{"compound": "La2O (110)", "space_group": "P4/mmm", "system": "7.7 Å thick film", "method": "r2SCAN+SOC", "remark": "doubtful: it includes the strain energy of another functional's geometry", "specific surface energy [J m⁻²]": 0.70}
{"compound": "La4Pd2Ag5 (100)", "space_group": "P2/m", "system": "14.8 Å thick film", "method": "HSE06 hybrid DFT", "remark": "doubtful: it includes the strain energy of another functional's geometry", "specific surface energy [J m⁻²]": 0.85}
{"compound": "TlCdBr3 (010)", "space_group": "Pnma", "system": "8.2 Å thick film", "method": "PET-OMAD-S (machine-learned potential)", "remark": "doubtful: a label or description may not fit the structure that was computed", "specific surface energy [J m⁻²]": 0.18}
{"compound": "SrAg2Al2", "space_group": "P4/nmm", "system": "(110) surface, 8.8 Å film", "method": "DFT (PBEsol)", "specific surface energy [J m⁻²]": 1.00}
{"compound": "Mg2LaZn4 (100)", "space_group": "I4/mmm", "system": "10.4 Å thick film", "method": "HISS+SOC", "remark": "doubtful: it includes the strain energy of another functional's geometry", "specific surface energy [J m⁻²]": 1.06}
{"compound": "PdZn5 (10-10)", "space_group": "P-62m", "system": "12.2 Å thick film", "method": "PET-OMAD-S (machine-learned potential)", "specific surface energy [J m⁻²]": 1.19}
{"compound": "RuCo2Ni", "space_group": "R3m", "system": "(11-20) surface, 6.3 Å film", "method": "PET-OMat-S (machine-learned potential)", "specific surface energy [J m⁻²]": 2.40}
{"compound": "MgZrIrAl (110)", "space_group": "F-43m", "system": "9.0 Å thick film", "method": "PET-MAD-S 1.6 (machine-learned potential)", "specific surface energy [J m⁻²]": 1.22}
{"compound": "Mg2RhSi (10-10)", "space_group": "P63/mmc", "system": "10.8 Å thick film", "method": "r2SCAN meta-GGA", "specific surface energy [J m⁻²]": 1.72}
{"compound": "La2IrPd (110)", "space_group": "Fm-3m", "system": "10.1 Å thick film", "method": "r2SCAN+SOC", "remark": "doubtful: it includes the strain energy of another functional's geometry", "specific surface energy [J m⁻²]": 0.78}
{"compound": "Y2SbTe", "space_group": "P4/mmm", "system": "(110) surface, 12.2 Å film", "method": "DFT (PBEsol)", "specific surface energy [J m⁻²]": 0.52}
{"compound": "MgPb4Se5 (110)", "space_group": "C2/m", "system": "12.0 Å thick film", "method": "rev-vdW-DF2", "remark": "doubtful: it includes the strain energy of another functional's geometry", "specific surface energy [J m⁻²]": 0.55}
{"compound": "WGeAs (010)", "space_group": "C2/m", "system": "6.5 Å thick film", "method": "DFT (PBEsol)", "specific surface energy [J m⁻²]": 1.88}
{"compound": "Ti2TaNi2Al5", "space_group": "P4/mbm", "system": "(100) surface, 8.6 Å film", "method": "PET-OMat-S (machine-learned potential)", "specific surface energy [J m⁻²]": 1.58}
{"compound": "Ru3Rh (100)", "space_group": "Imm2", "system": "4.0 Å thick film", "method": "r2SCAN meta-GGA", "specific surface energy [J m⁻²]": 3.18}
{"compound": "Ti2CSb (10-10)", "space_group": "P63/mmc", "system": "11.1 Å thick film", "method": "HSE06 hybrid DFT", "remark": "doubtful: it includes the strain energy of another functional's geometry", "specific surface energy [J m⁻²]": 2.24}
{"compound": "NiCu2Al3 (110)", "space_group": "P4/mmm", "system": "10.4 Å thick film", "method": "HSE06 hybrid DFT", "remark": "doubtful: it includes the strain energy of another functional's geometry", "specific surface energy [J m⁻²]": 1.19}
{"compound": "K2MgH3F", "space_group": "Immm", "system": "(010) surface, 10.1 Å film", "method": "r2SCAN+D4", "specific surface energy [J m⁻²]": 0.47}
{"compound": "WMoGe2Si2 (010)", "space_group": "Amm2", "system": "9.2 Å thick film", "method": "r2SCAN meta-GGA", "specific surface energy [J m⁻²]": 2.04}
{"compound": "anticotunnite Li2O (010)", "system": "6.2 Å thick film", "method": "r2SCAN+rVV10", "remark": "doubtful: it includes the strain energy of another functional's geometry", "specific surface energy [J m⁻²]": 1.04}
{"compound": "Cu3Au-type Pt3Sn (311)", "system": "6.0 Å thick film", "method": "HSE06 hybrid DFT", "remark": "doubtful: it includes the strain energy of another functional's geometry", "specific surface energy [J m⁻²]": 1.71}
{"compound": "CuAl5 (110)", "space_group": "Pmmm", "system": "4.5 Å thick film", "method": "EAM (force field)", "specific surface energy [J m⁻²]": 0.97}
{"compound": "ordered Ta0.75Nb0.25P (100)", "space_group": "Imm2", "system": "6.6 Å thick film", "method": "r2SCAN meta-GGA", "specific surface energy [J m⁻²]": 2.58}
{"compound": "Pt2AuGa2", "space_group": "P4/mbm", "system": "(100) surface, 3.7 Å film", "method": "r2SCAN+D3(BJ)-ATM", "specific surface energy [J m⁻²]": 1.66}
{"compound": "Sc4CNO2", "space_group": "I4/mmm", "system": "(100) surface, 6.7 Å film", "method": "MS1", "remark": "doubtful: it includes the strain energy of another functional's geometry", "specific surface energy [J m⁻²]": 1.16}
{"compound": "PdTeI (001)", "space_group": "P42/mmc", "system": "5.6 Å thick film", "method": "HSE06 hybrid DFT", "remark": "doubtful: it includes the strain energy of another functional's geometry", "specific surface energy [J m⁻²]": 0.20}
{"compound": "HfZr2Rh3 (001)", "space_group": "Immm", "system": "14.9 Å thick film", "method": "r2SCAN meta-GGA", "specific surface energy [J m⁻²]": 1.62}
{"compound": "Y2AuP2O (110)", "space_group": "C2/m", "system": "3.8 Å thick film", "method": "HSE06 hybrid DFT", "remark": "doubtful: it includes the strain energy of another functional's geometry", "specific surface energy [J m⁻²]": 0.92}
{"compound": "Ta2NbWC2 (11-20)", "space_group": "P3m1", "system": "6.2 Å thick film", "method": "r2SCAN meta-GGA", "specific surface energy [J m⁻²]": 3.61}
{"compound": "Mg2Pd (101)", "space_group": "I4/mcm", "system": "6.3 Å thick film", "method": "DFT (PBEsol)", "specific surface energy [J m⁻²]": 1.12}
{"compound": "MgRh2In (110)", "space_group": "Fm-3m", "system": "6.6 Å thick film", "method": "DFT (PBEsol)", "specific surface energy [J m⁻²]": 1.73}
{"compound": "Y2PtAl (110)", "space_group": "P4/mmm", "system": "5.0 Å thick film", "method": "MACE-MPA-0 (machine-learned potential)", "specific surface energy [J m⁻²]": 0.90}